{"formula": "CsSiAsTe", "sg": "C2/c", "xc": "r2SCAN", "magnetic moment [μB per atom]": 0.0}